formula & space group & theory & result \\
\hline
NbNiIn & No. 216 & DFT (r2SCAN) & mean phonon frequency (Nb) 177 cm-1; mean phonon frequency (Ni) 218 cm-1; mean phonon frequency (In) 151 cm-1 \\
Nd2MoO6 & I41/acd & DFT (r2SCAN) & mean phonon frequency (Nd) 143 cm-1; mean phonon frequency (Mo) 277 cm-1; mean phonon frequency (O) 425 cm-1 \\
Ca2SnO4 & No. 74 & DFT (r2SCAN) & mean phonon frequency (Ca) 241 cm-1; mean phonon frequency (Sn) 199 cm-1; mean phonon frequency (O) 410 cm-1 \\
YBi2FeO6 & R3 & r²SCAN+U & mean phonon frequency (Y) 198 cm-1; mean phonon frequency (Bi) 97 cm-1; mean phonon frequency (Fe) 235 cm-1; mean phonon frequency (O) 363 cm-1 \\
FeAs3O9 & No. 9 & r²SCAN+U & mean phonon frequency (Fe) 242 cm-1; mean phonon frequency (As) 324 cm-1; mean phonon frequency (O) 463 cm-1 \\
Cs2Ba2(CO3)3 & I213 & DFT (r2SCAN) & mean phonon frequency (Cs) 63 cm-1; mean phonon frequency (Ba) 100 cm-1; mean phonon frequency (C) 992 cm-1; mean phonon frequency (O) 456 cm-1 \\
WOCl4 & I4 & r²SCAN+rVV10 & mean phonon frequency (W) 165 cm-1; mean phonon frequency (O) 501 cm-1; mean phonon frequency (Cl) 195 cm-1 \\
Ba2CaB6O12 & No. 148 & DFT (r2SCAN) & mean phonon frequency (Ba) 96 cm-1; mean phonon frequency (Ca) 227 cm-1; mean phonon frequency (B) 908 cm-1; mean phonon frequency (O) 515 cm-1 \\